Computed values

Within hybrid DFT (HSE06), a Ga dangling bond (backed by three N) with added H near the interface of SiO2 on GaN(1-100) (0.7 Å into the GaN from interface 2) (remark: one site in one model; a lower structure may be missing; not checked against measurements) is found to have a binding energy of H (positive for bound) referenced to the H interstitial 5.7 Å deep in GaN, E_F at midgap of GaN of 0.67 eV and a hydrogen binding energy (> 0 if bound) relative to the interstitial 5.7 Å within GaN, E_F at the CBM of GaN of 2.69 eV.